First-principles data

1. monoclinic CdSnAsP (space group Cc, No. 9): r²SCAN+rVV10 bulk modulus 62 GPa
2. Tl4UO2(CO3)3 (space group C2/c): r2SCAN bulk modulus 27 GPa